Calculated properties

## rh-indium sesquioxide, at a temperature of 600 K
DFT-r2SCAN results
cubic anharmonicity of the forces at classical thermal amplitudes as a percentage of the harmonic term: 23
percent of heat-carrying phonon scattering due to four-phonon processes: 9
Wigner coherence term as a percentage of total κ$_L$: 6